Calculated properties

PBEsol run on ZnFe7N2 (#139) finished: transverse elastic wave velocity in the polycrystal = 3.009 km s⁻¹, ΘD (elastic) = 458.2 K
rVV10 run on ordered MoS1.25Se0.75 (#156) finished: density = 5.533 g/cm^3, mean distance to the closest neighbouring atom = 2.481 Å, lattice parameter a = 3.266 Å, average distance from the Mo site to its 6 nearest neighbors = 2.486 Å
r2SCAN run on Rb2Ra2O3 (#12) (remark: doubtful) finished: hole effective mass mh* harmonically averaged over directions = 1.957 m0
r2SCAN run on Au2AgZn (P4/mmm) finished: cell volume per atom = 16.5 A^3/atom